DFT results

With DFT (PBEsol), we obtain for orthorhombic Bi$_2$MgSr$_2$(100) surface (Cmc2$_1$) (4.9 Å film) a calculated E$_g$ of 0.54 eV.
Calculations on a sheet of monoclinic CoTeI (C2/m) (3 layers) with HSE06 hybrid DFT yield a calculated E$_g$ of 1.23 eV.
Calculations on orthorhombic SnGa$_2$ZnSr(100) surface (Imm2) (6.7 Å film) with DFT (PBEsol) yield a calculated E$_g$ of 0.00 eV.
Calculations on monoclinic AlAuS$_2$(110) surface (P2/c) (6.3 Å film) with HISS yield a calculated E$_g$ of 4.08 eV.
Calculations on cubic CoCs$_3$H$_6$ (Fm$\bar{3}$m) with HSE06 hybrid DFT yield a calculated E$_g$ of 4.11 eV.
Calculations on trigonal HfScN (P3m1) with HISS yield a calculated E$_g$ of 0.00 eV.
With HSE06 hybrid DFT, we obtain for orthorhombic Cu$_5$Ni(010) surface (Amm2) (3.8 Å film) a calculated E$_g$ of 0.00 eV.
Calculations on a (101) film of Au$_5$Co (about 11 Å thick ({331} on the underlying cubic axes), with Zn for the outermost Au) with HSE06 hybrid DFT yield a calculated E$_g$ of 0.00 eV.